{"compound": "NiRhAl4", "space_group": "P3m1", "method": "SCAN", "theoretical band gap [eV]": 0.0}